First-principles data

An In atom (bonded to 5 O; 2.97 Å from the defect) at an O vacancy holding one H (charge -1; as H on metal; the missing O was bonded to 3 In; nearest metals In at 1.7 Å, In at 2.3 Å, In at 2.5 Å, In at 3.0 Å and In at 3.0 Å) in amorphous indium zinc oxide with an atomic In:Zn ratio of 2:1 was studied in r²SCAN (remark: not checked against measurements; a learned potential made the glass; the structure isn't a minimum in HSE06; it may ionize in a larger cell; metals trap two of the electrons, and in HSE06 such forms are almost never as stable as charge +1; without the cell's charged background, about 0.2 eV higher per unit of positive charge; with the core hole its sign may differ), where its In 1s binding energy shift in the initial-state approximation, relative to the In mean in the pristine film equals 0.20 eV and its In 1s BE shift (initial state only, same atom, defective minus pristine) equals 0.16 eV.
Within r²SCAN, an In atom (bonded to 5 O and 1 H; to 5 O without the defect; 1.85 Å from the defect) at an O vacancy holding two H (charge 0; as two H on metals; the missing O was bonded to 2 In, 1 Ga and 1 Zn; nearest metals Zn at 1.7 Å, Ga at 2.0 Å, In at 2.8 Å, In at 2.8 Å and In at 3.2 Å) in amorphous In-Ga-Zn-O (In:Ga:Zn = 3:2:1) (remark: not checked against measurements; a learned potential made the glass; includes a lasting rearrangement of the glass; with the core hole its sign may differ) is found to have an In 1s binding energy shift in the initial-state approximation, relative to the In mean in the pristine film of 0.06 eV and an In 1s BE shift (initial state only, same atom, defective minus pristine) of -0.05 eV.
An In atom (bonded to 5 O; to 4 O without the defect; 3.43 Å from the defect) at interstitial H (charge +1; as a hydroxyl; nearest metals In at 2.6 Å, In at 2.7 Å, In at 2.8 Å, In at 2.9 Å and In at 3.0 Å) in amorphous In-Zn oxide (In:Zn = 5:1) was studied in r²SCAN (remark: not checked against measurements; a learned potential made the glass; without the cell's charged background, about 0.2 eV higher per unit of positive charge; with the core hole its sign may differ), where its In 1s binding energy shift in the initial-state approximation, relative to the In mean in the pristine film equals 0.71 eV and its In 1s BE shift (initial state only, same atom, defective minus pristine) equals 0.00 eV.
Within r²SCAN, an In atom (bonded to 6 O; to 5 O without the defect; 2.69 Å from the defect) at interstitial H (charge -1; as a hydroxyl; nearest metals In at 2.7 Å, In at 2.9 Å, Ga at 3.1 Å, Ga at 3.2 Å and In at 3.2 Å) in amorphous In-Ga-Zn oxide (In:Ga:Zn = 1:2:1) (remark: not checked against measurements; a learned potential made the glass; metals trap two of the electrons, and in HSE06 such forms are almost never as stable as charge +1; includes a lasting rearrangement of the glass; without the cell's charged background, about 0.2 eV higher per unit of positive charge; with the core hole its sign may differ) is found to have an In 1s binding energy shift in the initial-state approximation, relative to the In mean in the pristine film of 0.08 eV and an In 1s BE shift (initial state only, same atom, defective minus pristine) of -0.27 eV.
Within r²SCAN, an In atom (bonded to 5 O and 1 H; to 6 O without the defect; 2.34 Å from the defect) at an O vacancy holding one H (charge -1; as H on metal; the missing O was bonded to 4 In; nearest metals In at 2.0 Å, In at 2.3 Å, In at 2.3 Å, In at 2.3 Å and In at 3.6 Å) in amorphous indium gallium oxide with an atomic In:Ga ratio of 3:1 (remark: not checked against measurements; a learned potential made the glass; it may ionize in a larger cell; metals trap two of the electrons, and in HSE06 such forms are almost never as stable as charge +1; without the cell's charged background, about 0.2 eV higher per unit of positive charge; with the core hole its sign may differ) is found to have an In 1s binding energy shift in the initial-state approximation, relative to the In mean in the pristine film of 0.40 eV and an In 1s BE shift (initial state only, same atom, defective minus pristine) of 0.46 eV.
An In atom (bonded to 5 O; 3.84 Å from the defect) at an O vacancy (charge +2; the missing O was bonded to 1 In, 1 Ga and 1 Zn; nearest metals In at 2.1 Å, Ga at 2.1 Å, Zn at 2.4 Å, In at 3.2 Å and Ga at 3.3 Å) in amorphous In-Ga-Zn-O (In:Ga:Zn = 3:1:1) was studied in r²SCAN (remark: not checked against measurements; a learned potential made the glass; without the cell's charged background, about 0.2 eV higher per unit of positive charge; with the core hole its sign may differ), where its In 1s binding energy shift in the initial-state approximation, relative to the In mean in the pristine film equals -0.21 eV and its In 1s BE shift (initial state only, same atom, defective minus pristine) equals 0.17 eV.
Within r²SCAN, an In atom (bonded to 5 O; 3.28 Å from the defect) at interstitial H (charge -1; as H on metal; nearest metals In at 1.8 Å, Zn at 2.7 Å, In at 2.9 Å, In at 3.3 Å and Ga at 3.3 Å) in amorphous In-Ga-Zn oxide (In:Ga:Zn = 10:1:1) (remark: not checked against measurements; a learned potential made the glass; the structure isn't a minimum in HSE06; usually not the lowest form at this charge; without the cell's charged background, about 0.2 eV higher per unit of positive charge; with the core hole its sign may differ) is found to have an In 1s binding energy shift in the initial-state approximation, relative to the In mean in the pristine film of -0.12 eV and an In 1s BE shift (initial state only, same atom, defective minus pristine) of 0.04 eV.
An In atom (bonded to 6 O; 3.49 Å from the defect) at interstitial H (charge +1; as a hydroxyl; nearest metals Zn at 2.2 Å, Zn at 2.5 Å, In at 2.7 Å, In at 2.8 Å and Zn at 2.8 Å) in amorphous indium zinc oxide with an atomic In:Zn ratio of 1:3 was studied in r²SCAN (remark: not checked against measurements; a learned potential made the glass; without the cell's charged background, about 0.2 eV higher per unit of positive charge; with the core hole its sign may differ), where its In 1s binding energy shift in the initial-state approximation, relative to the In mean in the pristine film equals 0.13 eV and its In 1s BE shift (initial state only, same atom, defective minus pristine) equals 0.03 eV.
An In atom (bonded to 6 O; 3.81 Å from the defect) at interstitial H (charge -1; as H on metal; nearest metals Zn at 1.6 Å, In at 2.0 Å, Zn at 2.4 Å, Zn at 2.7 Å and Zn at 3.1 Å) in amorphous In-Zn oxide (In:Zn = 1:1) was studied in r²SCAN (remark: not checked against measurements; a learned potential made the glass; usually not the lowest form at this charge; includes a lasting rearrangement of the glass; without the cell's charged background, about 0.2 eV higher per unit of positive charge; with the core hole its sign may differ), where its In 1s binding energy shift in the initial-state approximation, relative to the In mean in the pristine film equals -0.42 eV and its In 1s BE shift (initial state only, same atom, defective minus pristine) equals -0.04 eV.
An In atom (with a share of the trapped electrons; neighbours O at 2.07, 2.22, 2.50 and 2.51 Å; nearest metal Zn at 2.54 Å; 1.91 Å from the defect) at an O vacancy with one H 2.5 Å away (charge -1; as H on metal; the missing O was bonded to 1 In and 2 Zn; the metals nearest to the vacant site are Zn at 1.2 Å, In at 1.9 Å, Zn at 2.8 Å, Ga at 3.1 Å and Ga at 3.4 Å) in a-InGaZnO4 at a low density of 5.24 g/cm³ was studied in r²SCAN (remark: not checked against measurements; a learned potential made the glass; metals trap two of the electrons, and in HSE06 such forms are almost never as stable as charge +1; without the cell's charged background, about 0.2 eV higher per unit of positive charge; with the core hole its sign may differ), where its In 1s binding energy shift in the initial-state approximation, relative to the In mean in the pristine film equals 0.14 eV and its In 1s BE shift (initial state only, same atom, defective minus pristine) equals 0.01 eV.
Within r²SCAN, an In atom (bonded to 6 O; 2.66 Å from the defect) at an O vacancy with one H 3.7 Å away (charge -1; as H on metal; the missing O was bonded to 2 In and 2 Zn; the metals nearest to the vacant site are Zn at 1.8 Å, In at 2.0 Å, Zn at 2.3 Å, In at 2.7 Å and In at 3.4 Å) in amorphous In-Ga-Zn-O (In:Ga:Zn = 5:1:6) (remark: not checked against measurements; a learned potential made the glass; it may ionize in a larger cell; metals trap two of the electrons, and in HSE06 such forms are almost never as stable as charge +1; without the cell's charged background, about 0.2 eV higher per unit of positive charge; with the core hole its sign may differ) is found to have an In 1s binding energy shift in the initial-state approximation, relative to the In mean in the pristine film of 0.03 eV and an In 1s BE shift (initial state only, same atom, defective minus pristine) of -0.01 eV.
An In atom (bonded to 5 O; 3.09 Å from the defect) at interstitial H (charge +1; as a hydroxyl; nearest metals In at 2.6 Å, In at 2.7 Å, In at 2.7 Å, In at 3.0 Å and In at 3.1 Å) in amorphous In-Ga-Zn-O (In:Ga:Zn = 4:1:1) was studied in r²SCAN (remark: not checked against measurements; a learned potential made the glass; without the cell's charged background, about 0.2 eV higher per unit of positive charge; with the core hole its sign may differ), where its In 1s binding energy shift in the initial-state approximation, relative to the In mean in the pristine film equals 0.28 eV and its In 1s BE shift (initial state only, same atom, defective minus pristine) equals 0.03 eV.
An In atom (bonded to 6 O; 3.59 Å from the defect) at an O vacancy (charge +2; the missing O was bonded to 2 In and 2 Ga; nearest metals Ga at 2.4 Å, In at 2.5 Å, Ga at 2.6 Å, In at 2.9 Å and In at 3.6 Å) in amorphous In-Ga-Zn-O (In:Ga:Zn = 2:3:1) was studied in r²SCAN (remark: not checked against measurements; a learned potential made the glass; without the cell's charged background, about 0.2 eV higher per unit of positive charge; with the core hole its sign may differ), where its In 1s binding energy shift in the initial-state approximation, relative to the In mean in the pristine film equals 0.06 eV and its In 1s BE shift (initial state only, same atom, defective minus pristine) equals 0.19 eV.
Within r²SCAN, an In atom (bonded to 5 O; to 6 O without the defect; 2.29 Å from the defect) at an O vacancy holding two H (charge 0; as two H on metals; the missing O was bonded to 3 In; nearest metals In at 2.2 Å, In at 2.3 Å, In at 2.4 Å, In at 3.2 Å and In at 3.2 Å) in non-crystalline In2O3 (remark: not checked against measurements; a learned potential made the glass; with the core hole its sign may differ) is found to have an In 1s binding energy shift in the initial-state approximation, relative to the In mean in the pristine film of 0.35 eV and an In 1s BE shift (initial state only, same atom, defective minus pristine) of 0.55 eV.
Within r²SCAN, an In atom (bonded to 5 O; 3.77 Å from the defect) at interstitial H (charge +1; as a hydroxyl; nearest metals Zn at 2.5 Å, In at 2.5 Å, In at 2.8 Å, In at 2.9 Å and Ga at 2.9 Å) in amorphous In-Ga-Zn oxide (In:Ga:Zn = 3:1:2) (remark: not checked against measurements; a learned potential made the glass; without the cell's charged background, about 0.2 eV higher per unit of positive charge; with the core hole its sign may differ) is found to have an In 1s binding energy shift in the initial-state approximation, relative to the In mean in the pristine film of 0.29 eV and an In 1s BE shift (initial state only, same atom, defective minus pristine) of 0.04 eV.
An In atom (neighbours O at 2.06, 2.08, 2.09, 2.19 and 2.41 Å; nearest metal Ga at 2.88 Å) in amorphous In-Ga-Zn oxide (In:Ga:Zn = 1:1:2) (defect-free, quenched sample 8) was studied in r²SCAN (remark: not checked against measurements; a learned potential made the glass), where its In 1s binding energy shift in the initial-state approximation, relative to the In mean in the pristine film equals 0.27 eV.
Within r²SCAN, an In atom (bonded to 5 O; to 6 O without the defect; 2.58 Å from the defect) at an O vacancy (charge 0; the missing O was bonded to 3 In and 1 Zn; nearest metals In at 1.7 Å, Zn at 1.9 Å, In at 2.5 Å, In at 2.6 Å and In at 3.2 Å) in amorphous In-Ga-Zn-O (In:Ga:Zn = 2:1:3) (remark: not checked against measurements; a learned potential made the glass; includes a lasting rearrangement of the glass; with the core hole its sign may differ) is found to have an In 1s binding energy shift in the initial-state approximation, relative to the In mean in the pristine film of -0.14 eV and an In 1s BE shift (initial state only, same atom, defective minus pristine) of 0.00 eV.
Within r²SCAN, an In atom (bonded to 5 O and 1 H; to 6 O without the defect; 2.08 Å from the defect) at interstitial H (charge -1; as H on metal; nearest metals Ga at 1.6 Å, In at 2.1 Å, Ga at 3.0 Å, Ga at 3.0 Å and Ga at 3.3 Å) in amorphous In-Ga oxide (In:Ga = 1:5) (remark: not checked against measurements; a learned potential made the glass; usually not the lowest form at this charge; without the cell's charged background, about 0.2 eV higher per unit of positive charge; with the core hole its sign may differ) is found to have an In 1s binding energy shift in the initial-state approximation, relative to the In mean in the pristine film of -0.11 eV and an In 1s BE shift (initial state only, same atom, defective minus pristine) of -0.01 eV.
Within r²SCAN, an In atom (bonded to 6 O; 2.84 Å from the defect) at an O vacancy holding two H (charge 0; as two H on metals; the missing O was bonded to 1 In and 3 Zn; nearest metals Zn at 1.8 Å, In at 1.8 Å, Zn at 2.2 Å, Zn at 2.7 Å and In at 3.2 Å) in amorphous indium zinc oxide with an atomic In:Zn ratio of 1:2 (remark: not checked against measurements; a learned potential made the glass; with the core hole its sign may differ) is found to have an In 1s binding energy shift in the initial-state approximation, relative to the In mean in the pristine film of 0.38 eV and an In 1s BE shift (initial state only, same atom, defective minus pristine) of -0.07 eV.
An In atom (bonded to 5 O; 3.51 Å from the defect) at an O vacancy holding one H (charge -1; as H on metal; the missing O was bonded to 2 In and 1 Ga; nearest metals Ga at 1.8 Å, In at 2.0 Å, In at 2.4 Å, In at 3.4 Å and In at 3.5 Å) in amorphous In-Ga oxide (In:Ga = 2:1) was studied in r²SCAN (remark: not checked against measurements; a learned potential made the glass; it may ionize in a larger cell; metals trap two of the electrons, and in HSE06 such forms are almost never as stable as charge +1; includes a lasting rearrangement of the glass; without the cell's charged background, about 0.2 eV higher per unit of positive charge; with the core hole its sign may differ), where its In 1s binding energy shift in the initial-state approximation, relative to the In mean in the pristine film equals 0.39 eV and its In 1s BE shift (initial state only, same atom, defective minus pristine) equals 0.06 eV.
An In atom (bonded to 5 O; 3.34 Å from the defect) at an O vacancy (charge +2; the missing O was bonded to 3 In and 1 Zn; nearest metals Zn at 2.1 Å, In at 2.5 Å, In at 2.6 Å, In at 2.8 Å and Zn at 3.1 Å) in amorphous In-Ga-Zn-O (In:Ga:Zn = 5:1:3) was studied in r²SCAN (remark: not checked against measurements; a learned potential made the glass; includes a lasting rearrangement of the glass; without the cell's charged background, about 0.2 eV higher per unit of positive charge; with the core hole its sign may differ), where its In 1s binding energy shift in the initial-state approximation, relative to the In mean in the pristine film equals -0.08 eV and its In 1s BE shift (initial state only, same atom, defective minus pristine) equals -0.27 eV.
An In atom (bonded to 6 O; to 5 O without the defect; 3.90 Å from the defect) at an O vacancy with one H 3.3 Å away (charge -1; as H on metal; the missing O was bonded to 1 In and 2 Ga; the metals nearest to the vacant site are In at 1.5 Å, Ga at 1.7 Å, Ga at 2.7 Å, Ga at 3.5 Å and In at 3.7 Å) in amorphous In-Ga oxide (In:Ga = 1:1) was studied in r²SCAN (remark: not checked against measurements; a learned potential made the glass; metals trap two of the electrons, and in HSE06 such forms are almost never as stable as charge +1; without the cell's charged background, about 0.2 eV higher per unit of positive charge; with the core hole its sign may differ), where its In 1s binding energy shift in the initial-state approximation, relative to the In mean in the pristine film equals -0.35 eV and its In 1s BE shift (initial state only, same atom, defective minus pristine) equals -0.16 eV.
An In atom (neighbours O at 2.10, 2.15, 2.17, 2.20, 2.23 and 2.24 Å; nearest metal Zn at 3.04 Å) in amorphous In-Ga-Zn-O (In:Ga:Zn = 2:1:2) (quenched sample no. 5, free of defects) was studied in r²SCAN (remark: not checked against measurements; a learned potential made the glass), where its In 1s binding energy shift in the initial-state approximation, relative to the In mean in the pristine film equals -0.20 eV.